Calculated properties

compound	functional	remark	result
a-HfO2 with a crystalline Ir3Cr metal gate	r²SCAN with HSE06 band edges	a learned potential made the glass; doubtful	hole barrier 3.089 eV
crystalline MoTi on amorphous HfO2 with 4.5 O/nm² between them	r²SCAN with HSE06 band edges	a learned potential made the glass; doubtful	hole barrier 4.192 eV
ZrW2 (100) [Fd-3m] deposited on HfO2 (100) [P4_2/nmc]	r²SCAN+rVV10	-	shortest distance across 1.97 Å; interface dipole 1.28 eV
a-Zr0.8Al0.2O1.38N0.35/Ge stack	r2SCAN	a learned potential made the glass; this method failed its lab check	insulator density 4.844 g/cm³; insulator's optical permittivity 4.697